DFT results

With HSE06, we obtain for Cu2O11Ta4 in C2/c a calculated band gap of 2.52 eV.